First-principles data

According to HLE16, GaAsSiS (space group P3m1, trigonal) has an average electron effective mass of 0.39 m_0. At the r2SCAN meta-GGA level, Al2Cu2S3Te (space group C2, monoclinic) shows an average electron effective mass of 0.27 m_0. According to HISS, PbRaLi2Se4 (space group I-42m, tetragonal) has an average electron effective mass of 0.42 m_0. At the DFT-LDA level, Al3RhS6 (space group R-3, rhombohedral) shows an average electron effective mass of 0.64 m_0. At the r2SCAN meta-GGA level, LaNaO2 (space group R3m, rhombohedral) shows an average electron effective mass of 0.50 m_0. According to DFT (PBEsol), BeMg2Se3 (space group Cc, monoclinic) has an average electron effective mass of 0.19 m_0. At the TASK level, LuMgNS (space group P4/mmm, tetragonal) shows an average electron effective mass of 0.32 m_0. At the mBEEF level, VY2AsO8 (space group I-4m2, tetragonal) shows an average electron effective mass of 2.33 m_0. According to PBEsol+D3(BJ), MgBaO2 (space group P4/nmm, tetragonal) has an average electron effective mass of 0.48 m_0. At the r2SCAN meta-GGA level, La4O4TeS (space group Cmmm, orthorhombic) shows an average electron effective mass of 0.75 m_0. According to TASK, Sr2YAgSe4 (space group P2/m) has an average electron effective mass of 0.49 m_0. At the DFT (PBEsol) level, HgCdMgTe3 (space group P3m1, trigonal) (remark: doubtful: the gap is so narrow that the bands may be inverted) shows an average electron effective mass of 0.03 m_0.